AlCl3 on clean monoclinic HfO2(001), non-dissociative adsorption, θ = 0.95 nm⁻² by ωB97M-V//r2SCAN+rVV10 (remark: not checked against measurements; the surface is metastable, as it has a lower form; at best metastable, as a reacted form is lower in r2SCAN+rVV10) => adsorption energy (against half a free Al2Cl6 molecule) -3.06 eV
O-site N in amorphous In-Zn mixed oxide ([In]:[Zn] = 2:1), O site originally coordinated by Zn (1.90 Å) and two In (2.05, 2.08 Å), E_F at the CBM, referenced to ½N2 and ½O2 by HSE06 (remark: a learned potential made the glass; not checked against measurements, and a related check on crystals missed; one site in one model; includes a lasting rearrangement of the glass) => formation energy (charge -1) 3.87 eV
amorphous Ta2O5 surface bearing 4.7 OH groups per nm², reaction HfI4 → HfI3* + I*, cell footprint 1.27 nm² by r2SCAN+rVV10 (remark: one patch of a glass that a learned potential made; the saddle covers only part of the step; the slab has a lower form) => Hf-O distance at the transition state (a bond that the reaction forms) 2.91 Å, I-Ta distance at the transition state (a bond that the reaction forms) 3.97 Å, Hf-I distance at the transition state (a bond that the reaction breaks) 3.00 Å, lower bound on the transition state's imaginary frequency 15 cm-1
Ge-doped wurtzite GaN with Ge on 18.8% of cation sites and charge-compensating vacancies on 6.25% of cation sites, fully relaxed, single Ga36Ge9N48 SQS, single domain by LDA (remark: the same calculation in r2SCAN+rVV10 missed its lab check) => piezoelectric constant d33 3.1 pm/V, piezoelectric constant d31 -1.6 pm/V, piezoelectric constant d15 -3.6 pm/V, piezoelectric constant d33,f of a clamped film (along c) 2.29 pm/V
NH* on Rh(211), 1.07 nm² of surface per periodic cell by rev-vdW-DF2 => work function (0.9 per nm²) 4.89 eV, mean Bader charge per adsorbate (0.9 per nm²) -0.52 e, work function (3.7 per nm²) 4.25 eV, mean Bader charge per adsorbate (3.7 per nm²) -0.55 e, work function (5.6 per nm²) 3.95 eV, mean Bader charge per adsorbate (5.6 per nm²) -0.57 e
α-cristobalite SiO2(101) with 4.9 single silanols per nm², C atom (in C7H9Ru; bonded to 2 H and 2 C) of the adsorbed product of the step O-H* + Ru(EtCp)(dmpd) → O-Ru(EtCp)* + Hdmpd (dmpd = 2,4-dimethylpentadienyl), coverage 0.61 per nm² by PBEsol ΔSCF on r2SCAN+rVV10 geometries (remark: not checked against measurements; the product may have lower forms) => core-level C 1s binding-energy shift (relative to C bonded to 2 H and 2 C in gaseous Ru(EtCp)(dmpd)) 0.09 eV
CH3O(a) → HCHO(a) + H(a) on the W(110) facet by rev-vdW-DF2 => C-H distance in the transition state (breaking bond) 1.50 Å, magnitude of the transition state's imaginary frequency (rigid slab) 982 cm-1, net Bader charge on the adsorbate in the transition state -0.88 e, zero-point correction to the forward barrier -0.17 eV
gas-phase reaction Mn(guan)2 → Mn(guan) + guan, guan: N,N'-diisopropyl-2-dimethylamidoguanidinato by a collision-limit estimate on PBE0-D3(BJ) (remark: not checked against measurements) => log10 of an upper bound on the high-pressure rate constant in s⁻¹ (200 °C) -19.7, log10 of an upper bound on the high-pressure rate constant in s⁻¹ (300 °C) -12.5, log10 of an upper bound on the high-pressure rate constant in s⁻¹ (400 °C) -7.4
proton dissociation step [Ni(NH3)(H2O)5]^2+ <=> [Ni(NH3)(OH)(H2O)4]^+ + H^+ in water by ωB97M-V/SMD//B3LYP-D4 with 12 explicit outer waters (remark: this method missed its lab check; the method's mean absolute error on like measurements is 1.6 log units) => pKa at 25 °C 8.1, standard Gibbs energy of reaction at 25 °C 46.4 kJ/mol
gas-phase dissociative ionization e⁻ + SiCl2(PMe3) → SiCl(PMe3) + Cl⁺ + 2 e⁻ by B2GP-PLYP-D3(BJ)//ωB97X-D3(BJ) (remark: not checked against measurements) => thermochemical threshold energy at 0 K 17.08 eV
YF3(010), reaction Y(Me2amd)2* + F* → Y vacancy + YF(Me2amd)2(g) (Me2amd = N,N'-dimethylacetamidinate) at a top Y atom (originally bonded to 8 F), 1.66 nm² cell by HSE06-D3(BJ)//r2SCAN+rVV10 (remark: not checked against measurements; a state may be metastable) => desorption energy of the etch product 4.88 eV
single Co atom on unsupported pristine trigonal-prismatic (1H) monolayer WSe2 at 6% equibiaxial tensile strain, where the atom settles on the sheet by r2SCAN+rVV10 (remark: the spin state depends on the k-mesh) => Hirshfeld moment of Co 1.90 μB, net spin moment 3 μB
ZnO, Zn-site Ag (Ag_Zn), total magnetization (μB): 1 for q = 0, 0 for q = -1 by HSE06 + one-dimensional multiphonon theory (remark: depends on where the coupling is taken; such values missed their lab check badly, and real capture can be far faster) => direct multiphonon capture cross-section at 300 K (electron capture at charge 0) 3.8e-17 cm², direct multiphonon capture cross-section at 150 K (electron capture at charge 0) 2.7e-17 cm², direct multiphonon capture cross-section at 450 K (electron capture at charge 0) 5.6e-17 cm², direct multiphonon capture coefficient at 300 K (electron capture at charge 0) 9e-10 cm³/s, activation energy of the capture cross-section near 300 K (electron capture at charge 0) 0.02 eV
the reaction CHOH* → HCO* + H* on Ru(10-15) by rev-vdW-DF2 (remark: this method missed its lab check) => activation barrier from the adsorbed reactant 0.62 eV
diamond-cubic Ge in Fd-3m, S on Ge's site, net spin 0 μB at charge +2 and 1 μB at charge +1 by HISS (remark: such barriers missed their lab check, and real ones can be far lower) => classical capture barrier from the configuration-coordinate curves (hole capture at charge +1) 1.85 eV, Marcus capture barrier (hole capture at charge +1) 1.99 eV
the reaction Ti(CH3CH(CH3)O)2* → Ti(CH3CH(CH3)O)(CH3C(CH3)O)* + H* on Al-terminated γ-TiAl(110) by optB88-vdW//rev-vdW-DF2 (remark: the same calculation in rev-vdW-DF2 missed its lab check; the barrier may be too low, as DFT didn't follow the whole path) => activation barrier from the adsorbed reactant 0.94 eV
intermediate minimum on the potential energy surface for the gas-phase ligand exchange MoCl4 + BH3 → MoHCl3 + BH2Cl, 2S + 1 = 3, old and new bonds coexisting by PW6B95-D3(BJ)//ωB97X-D3(BJ) (remark: not checked against measurements) => enthalpy at 298 K relative to the separated reactants -77.5 kJ/mol
MoOF adsorbed on Mo(110) precovered with 7.1 N per nm², 1.12 nm² cell by RPBE//rev-vdW-DF2 (remark: the same calculation in rev-vdW-DF2 missed its lab check on clean surfaces; the layer rearranges into a higher form than its reference, and a lower one may exist) => adsorption energy (negative if bound) -3.75 eV, change in adsorption energy from the clean surface (positive if weaker) 0.64 eV
4H-SiC (P63mc) doped with 7.6×10²⁰ cm⁻³ Bi (1.56% of the Si sublattice), r2SCAN cell dimensions of the dopant-free crystal, periodic neutral dopants, k site 4-fold coordinated by C, local point group 3m, spin-orbit effects excluded by LAK on r2SCAN geometries (remark: not checked against measurements; another form is close in energy, and other methods may prefer it) => magnetic moment per dopant 0.54 μB, magnetic moment on Bi 0.09 μB, magnetic moment on Bi's neighbors 0.20 μB
cyclo[CH(SiI3)CHCHCHCH] adsorbed on Ni-terminated δ-Ni2Si(100) (axes b < a < c) by optB88-vdW//rev-vdW-DF2 (remark: the same calculation in rev-vdW-DF2 missed its lab check) => adsorption energy (negative if bound) -2.63 eV, formation energy (against HI(g), SiH4(g), CH4(g) and H2(g)) 1.09 eV
Ta(HI)NI* → TaNI* + HI* on TaN(10-11) (ε phase, N-term.) by rev-vdW-DF2 (remark: this method puts whole depositions too far uphill) => reaction energy (each species adsorbed separately) -0.26 eV
CuAu-I ordered In0.5Ga0.5As in P-4m2, tetragonal, vacant In site (Va_In), total magnetization (μB): 1 for q = 0, 2 for q = -1 by HISS (remark: this method missed its lab check) => transition level above valence band (0/-1) 0.00 eV, transition level below conduction band (0/-1) 0.94 eV
Si-O bond breaking by OH⁻(aq) in SiO2 modeled as a Si(OSiH3)2(OH)-OSiH3 cluster, 3 additional explicit water molecules, 1 M etchant, associative mechanism by r2SCAN-D4/SMD//B3LYP-D4 (remark: this method missed its lab check) => Gibbs energy of the reactant complex relative to the separated reactants (25 °C) -26.7 kJ/mol, Gibbs energy of the first transition state relative to the separated reactants (Si-O forms and 2 H transfers, 25 °C) 41.7 kJ/mol, Gibbs energy of the intermediate relative to the separated reactants (adduct, 25 °C) -3.2 kJ/mol, Gibbs energy of the second transition state relative to the separated reactants (Si-O breaks, 25 °C) 22.6 kJ/mol, Gibbs energy of the product complex relative to the separated reactants (25 °C) -24.4 kJ/mol
amorphous InGaZnO4 of low density (5.24 g/cm³), Zn atom (bonded to 4 O at 1.94 to 2.00 Å), defect-free, quenched sample 7 by r2SCAN with semicore states (remark: such values missed their lab check; a learned potential made the glass) => quadrupole coupling C_Q of ⁶⁷Zn -10.5 MHz
trimethyl(pyrrolidino)silane adsorbed on bare TiN(100), non-dissociative adsorption, θ = 0.86 nm⁻² by rev-vdW-DF2 => shortest bond from adsorbate N to surface Ti 2.67 Å
F atom elimination upon electron attachment to isolated InF3(CO) yielding InF2(CO)⁻ as fragments held weakly together by ωB97M-V//ωB97X-D3(BJ) (remark: not checked against measurements) => thermochemical threshold energy at 0 K 1.48 eV
aqueous species Pd(NO3)(H2O)3⁺, square planar, singlet, ligand bound by 1 O; ligand, in any protonation state: nitrate by B3LYP-D4/C-PCM with no outer waters => bond length from Pd to the ligand's O 2.009 Å, shortest bond length from Pd to water 2.044 Å, longest bond length from Pd to water 2.053 Å
e + ZnF2 → F + ZnF+ + 2e (dissociative ionization, gas phase) by ωB97M-V//ωB97X-D3(BJ) (remark: not checked against measurements) => thermochemical threshold energy at 0 K 14.50 eV
a-In2O3, In atom (bonded to 6 O; 3.72 Å from the defect) at an O vacancy holding one H (charge +1; as H on metal; the missing O was bonded to 3 In; nearest metals In at 2.0 Å, In at 2.2 Å, In at 2.5 Å, In at 3.2 Å and In at 3.7 Å) by LAK on r2SCAN geometries (remark: such values missed their lab check, which had only other elements; a learned potential made the glass) => quadrupole coupling C_Q of ¹¹⁵In 334 MHz
w-Al0.67Sc0.33N:B with B at 16.7% of cation sites, film orientation (0001), biaxial strain -2%, one Al24Sc16B8N48 SQS, switching path: uniform, via layered hexagonal by r2SCAN+rVV10 => spontaneous polarization (half the charge switched along c) 113.2 μC/cm², mean travel of the anions relative to the cations 1.024 Å, effective charge of an anion over its travel -2.95 e
aqueous conversion of [Cu(C2H3O2)(H2O)5]⁺ (octahedral, doublet, ligand bound by 1 carboxyl O) to [Cu(C2H3O2)(H2O)3]⁺ (square pyramidal, doublet, ligand bound by 2 carboxyl O), balanced by liquid water; ligand, in any protonation state: acetate by r2SCAN-D4/SMD//B3LYP-D4 with no outer waters (remark: not checked against measurements) => standard Gibbs energy change at 25 °C 4.8 kJ/mol
lone aluminum atom on a free-standing one-layer 1T-PtSe2 membrane with two Se vacancies, one in each face and as near each other as possible by rev-vdW-DF2 on r2SCAN+rVV10 geometries (remark: not checked against measurements; leaving the opening costs more) => barrier to pass through the sheet from where it lands 0.77 eV